First-principles data

Si-O bond breaking by F⁻(aq) in SiO₂ modeled as a Si(OH)₂F-OSiH₃ cluster, etchant 1 mol dm⁻³, 1 additional explicit solvent water, associative mechanism by B3LYP-D4/C-PCM (remark: this method missed its lab check; with so few waters the barrier may be far off) => Gibbs energy rise at 25 °C (between the two points that set ωB97M-V's barrier) 57.5 kJ/mol
unsupported ultrathin film of rutile-phase TiO₂ (P42/mnm) consisting of 6 cation planes parallel to (110), bare 2×1 supercell of 38 Å² with 2 Ga substituting for Ti and 1 O vacancy, dopants in cation layer 2 from the surface by one-shot HSE06 on r²SCAN+rVV10 orbitals and geometries (remark: not checked against measurements; the k-mesh can miss a band edge) => ionisation energy (face near the dopants) 8.74 eV, ionisation energy (far face) 8.34 eV
amorphous SiO2 with 4.1 OH per nm², band of the antisymmetric C-H stretch of CH3 bonded to O (6 modes per cell) at the reacting site before the step O-H* + O-Hf(OMe)3* → (O)2Hf(OMe)2* + MeOH (earlier: Hf(OMe)4 monomer binds at O-H and loses OMe as MeOH), 1.5 nm² cell by GGA-PBEsol (remark: not checked against measurements; one small patch, and a learned potential made the glass) => infrared intensity (per cell, field normal to the surface) 22 km/mol
the aqueous cleavage of the Hf-O bond of Hf(OH)3-OAl(OH)2(H2O) (a cluster model of doped or mixed HfO2) by HCl, 3 further explicit waters, etchant at 1 mol/L, its parts already together, an alternative to the lowest path found, a path on which the metal first binds the new group by ωB97M-V/C-PCM//B3LYP-D4 (remark: this method missed its lab check; the metal has fewer neighbors than in many solids, so may react far more easily than its film; the metal may hold too few waters; ωB97M-V's barriers on metals are below measured ones; forms with a further bridge, which can be much lower, were left out) => Gibbs energy barrier at 25 °C (largest rise from the reactants or any minimum reached first) 59.9 kJ/mol
InP (F-43m) with Hg on 1.56% of the In sites (3.1×10²⁰ cm⁻³), periodic array of neutral dopants, at the undoped r2SCAN+rVV10 lattice, no spin-orbit coupling by r2SCAN meta-GGA (remark: not checked against measurements) => Fermi level below the valence band edge (undoped host with as many holes in jellium) 0.112 eV
3C-carborundum, Sn at the C position, net charge: +3, unpaired electrons: 3, free-carrier scattering omitted by HSE06 (partly with r²SCAN force constants) + T-matrix and Boltzmann transport (remark: the same calculation in r2SCAN missed its lab check on dopants that give free carriers; the defect's scattering is probably a little low; leaves out scattering by the defect's spin or reorientation; may not be converged in the phonon mesh; from a small supercell, whose images affect the defect strongly) => threshold defect concentration (lowering the lattice thermal conductivity at 300 K by 10%) 2.6e+18 cm⁻³, threshold defect concentration (lowering the lattice thermal conductivity at 300 K by 50%) 3.8e+19 cm⁻³
bare MgO(100) surface, ligand transfer O* + NbCl5 → O-NbCl4* + Cl*, which hands Cl to a top Mg atom (originally bonded to 5 O), A = 1.41 nm² per surface cell by HSE06-D3(BJ)//r²SCAN+rVV10 (remark: not checked against measurements) => adsorption energy before reaction (negative if bound) -3.18 eV
a-In-Zn-O (cation ratio In:Zn = 1:2), O atom (bonded to 1 In and 3 Zn; 2.51 Å from the defect) at interstitial H (charge -1; as H on metal; nearest metals Zn at 1.6 Å, Zn at 1.7 Å, In at 2.8 Å, Zn at 2.8 Å and Zn at 3.3 Å) by r2SCAN meta-GGA (remark: such values missed their lab check; a learned potential made the glass; usually not the lowest form at this charge) => quadrupole coupling C_Q of ¹⁷O -1.54 MHz, field-gradient asymmetry η 0.78
near-interface Si dangling bond backed by three Si, HfO₂ on Si(001), 0.7 Å into the Si from interface 2, the lower (001) face of Si against HfO2, total charge 0, reaction: Si-F + H2O → Si-OH + HF by r²SCAN+rVV10 (remark: one path at one site in one model; an end point may not be fully relaxed; more than one step, with one saddle converged; the path dips below its start; not checked against measurements) => forward barrier 0.84 eV
As_Al defect in the topmost plane of the Al-terminated (100) surface of NiAl by rev-vdW-DF2 (remark: metastable, as the impurity lies lower away from the site) => height of As above the clean surface's top atoms 0.16 Å, displacement of As from the lattice site 0.16 Å, distance from As to the nearest Ni 2.52 Å, distance from As to the nearest Al 2.91 Å, Bader charge of As -0.45 e, largest displacement of a host atom 0.04 Å
YF₃ surface with (010) orientation, ligand transfer F* + HCl → Cl* + HF, which hands Cl to a top Y atom (originally bonded to 8 F), A = 1.66 nm² per surface cell by HSE06-D3(BJ)//r²SCAN+rVV10 (remark: not checked against measurements) => adsorption energy before reaction (negative if bound) -0.47 eV, reaction energy (from the separated reactants to the separated products) 0.00 eV, reaction energy (from the separated reactants to the adsorbed products, before desorption) -0.35 eV, desorption energy of the gaseous product 0.35 eV
amorphous Si3N4 with 4.3 NH2 and 4.3 NH per nm², etch step (*N)2(*NH)SiF + H2O(g) → (*N)2SiF(OH)···*NH2 (H2O adding across the Si-N back bond (to *NH)), at the Si that starts bonded to F at 1.61, N at 1.70, N at 1.78 and N at 1.82 Å, 1.16 nm² cell by transition-state theory on RPBE//r²SCAN+rVV10 (remark: r2SCAN+rVV10 missed its lab check on barriers; its edge-sharing tetrahedra may be unusually reactive; one patch of a glass that a learned potential made; one site of one small amorphous model; the surface is metastable, as it has a lower form) => log10 of the rate of crossing the barrier in s⁻¹ (from the gas at 1 Torr, per free site, 25 °C) -32.8, log10 of the rate of crossing the barrier in s⁻¹ (from the gas at 1 Torr, per free site, 250 °C) -18.0, log10 of the rate of crossing the barrier in s⁻¹ (from the gas at 1 Torr, per free site, 600 °C) -10.0, log10 of the rate constant of crossing the barrier in s⁻¹ (from the adsorbed state, 25 °C) -24.6